Formula & Symmetry & Method & Elastic Debye temperature [K] \\
\hline
Na4BaSb2 & R-3m & DFT (PBEsol) & 217.4 \\
Cd3ZnS3Te & R3m & vdW-DF & 195.2 \\
Fe$_2$CoSn & F-43m & BEEF-vdW & 362.0 \\
NbCuZn2 & P4/mmm & HSE06 hybrid DFT & 381.3 \\
AlB$_3$P$_3$As & Pm & PET-OMAD-S (machine-learned potential) & 679.7 \\
Ti$_2$Nb$_2$Ru & R-3m & HISS & 330.5 \\
Sn3SiO8 & R-3 & DFT (PBEsol) & 625.4 \\
Cu2InBSe4 & I-4 & SG4 & 275.5 \\
Ru$_3$PdAl$_4$ & Pmmm & DFT (PBEsol) & 521.3 \\
MgCd4S5 & Imm2 & PET-OMat-S (machine-learned potential) & 238.9 \\
ZrNiB$_4$ & Cmmm & DFT (PBEsol) & 836.7 \\
Cs2Ni4Se3S & Amm2 & r2SCAN meta-GGA & 201.4 \\
YScZn$_4$ & C2/m & r2SCAN meta-GGA & 314.0 \\
WTaMoRu & P4mm & DFT (PBEsol) & 377.1 \\
Pb$_2$SnS$_2$Se & P3m1 & optPBE-vdW & 207.0 \\
PtTe$_5$ & P2/m & DFT (PBEsol) & 187.7 \\
SrMgAg$_2$ & R-3m & HSE06 hybrid DFT & 201.9 \\
ZnCd$_2$HgSe$_4$ & Cm & DFT-LDA & 188.4 \\
Mg$_5$ZrPd$_3$Zn$_3$ & Imm2 & r2SCAN meta-GGA & 315.7 \\
CuAgGeS$_2$Te & Cm & DFT (PBEsol) & 243.5 \\
AlPS$_4$ & I-4 & DFT-LDA & 335.7 \\
TaRh$_2$Al & P4/mmm & r2SCAN meta-GGA & 426.3 \\
Cd$_3$Mg$_3$S$_2$Se$_4$ & P-3m1 & DFT (PBEsol) & 329.6 \\
NiZnGe & Imma & DFT (PBEsol) & 343.9 \\
Sn$_3$C$_3$Si$_2$ & P3m1 & DFT (PBEsol) & 388.3 \\
Pd$_5$IrAg$_2$ & P2/m & DFT (PBEsol) & 310.2 \\
La$_4$SiSeS$_2$ & P2/m & DFT (PBEsol) & 298.5 \\
AuSbO$_2$ & P2$_1$/m & MACE-MPA-0 (machine-learned potential) & 146.7 \\
Te$_3$SeO$_8$ & C2 & DFT (PBEsol) & 272.8 \\
BeZnSeTe & P3m1 & DFT (PBEsol) & 299.1 \\
CsNaMg$_2$As$_2$ & P4mm & DFT (PBEsol) & 197.1 \\
SrBaNa$_{2}$P$_{2}$ & P$\bar{4}$m2, No. 115 & DFT (PBEsol) & 235.8 \\